DFT-LDA gives a neutral Cu interstitial in Hf3Si3N8 (R3) (28-atom cell, from the pure elements) (remark: doubtful: it includes the strain energy of another functional's geometry) a defect formation energy of 3.14 eV.

r²SCAN predicts that a Ni_Si center (site 1 of 5) in orthorhombic ordered WGe0.25Si1.75 (Amm2) (1 out of 21) has a DOS near EF (about ±0.4 eV) of 0.278 states/eV per atom.